First-principles data

Q: What does DFT-LDA give for monoclinic (P21/c) ZrO2 with Gd on 3.12% and Sc on 3.12% of cation sites and compensating vacancies on 1.56% of O sites (zero external stress, random alloy modelled by one Zr30GdScO63 SQS)?
A: The direction-averaged clamped-strain static permittivity is 19.2, the lowest principal low-frequency permittivity at constant strain, electronic plus ionic is 16.0, the second-largest principal static permittivity at constant strain is 20.0 and the maximum principal static dielectric constant, strain-clamped is 21.7.